With HSE06, we obtain for Mg₃Si₂GeP₆ [No. 5] a calculated band gap Eg of 1.31 eV.
Calculations on Zr3MoRu2Si3 [Amm2] (-0.5% uniaxial strain along [001]) with GGA-PBEsol (remark: doubtful: the average over energy may be far from the value at the Fermi level itself, and can even change the other way) yield an electronic density of states near the Fermi level (within about 0.2 eV) of 0.356 states/eV per atom.
With HSE06, we obtain for As₂Sb₂Se₃Te₃ [No. 6] an electronic density of states near the Fermi level (within about 0.2 eV) of 0.058 states/eV per atom.
With vdW-DF-cx, we obtain for HgAg₂SiSe₄ [No. 121] an average volume per atom of 25.5 Å3/atom.
With PET-OMat-S (machine-learned potential), we obtain for MoHf₅C₄N₂ [No. 12] a ΔEf of -1.16 eV atom⁻¹.
With HSE06+D3(BJ), we obtain for C₆FI₂N₃O₆ [No. 5] a calculated band gap Eg of 2.78 eV.
With LDA, we obtain for CsUAuTe3 [Cmcm] (+2.4% biaxial strain in the (010) plane) a total magnetic moment per atom of 0.33 μ_B/atom.
Calculations on NiCo₂Fe [No. 123] with GGA-PBEsol yield a ρ of 9.114 g/cm^3, an average nearest-neighbor distance of 2.459 Å, a lattice constant a of 3.478 Å, a lattice parameter c of 3.501 Å and an average distance from the Fe site to its 12 nearest neighbors of 2.465 Å.
Calculations on Te₄As₃PS₂ [No. 8] with LDA (remark: doubtful: the reference from which the result counts may be unsound) yield a ΔEf of -0.09 eV atom⁻¹.
With MACE-MPA-0 (machine-learned potential), we obtain for PbY₆Ge₃Si₄ [No. 1] (-4.5% biaxial strain in the (001) plane) a strain energy Es of 43.54 meV/atom and a ⟨σ∥⟩ (tension positive) of -7.194 GPa.
Calculations on C₁₃H₁₀N₄S₅ [No. 5] with r2SCAN+D3(BJ) yield an average volume per atom of 12.2 Å3/atom.
Calculations on Sc₂Si₄O₁₁ [No. 2] with PET-MAD-S 1.6+D3(BJ) (machine-learned potential) yield an average volume per atom of 14.3 Å3/atom.
With LDA (VWN), we obtain for Co₃Ir₃Mo₂ [No. 187] a total magnetic moment per atom of 0.16 μ_B/atom.
Calculations on MoNbC₂ [No. 187] with r2SCAN+D3(BJ)-ATM yield an electronic density of states near the Fermi level (within about 0.4 eV) of 0.494 states/eV per atom and an energy difference ΔE with respect to the P-62m ordered configuration of -11.63 meV/atom.
Calculations on MnTl₂F₆ [No. 164] with r²SCAN yield an average volume per atom of 15.6 Å3/atom.
Calculations on Pt5ZnSi [P4/mmm] with SG4 yield a softest optical mode frequency at q = 0 (negative if unstable) of 63.66 cm-1.